Calculated properties

TPSS gives CdZn3O4 (P-43m) an electron band mass of 0.07 mₑ. PBEsol predicts that Cd3Zn2S3Se2 (No. 8) has an electron band mass of 0.10 mₑ.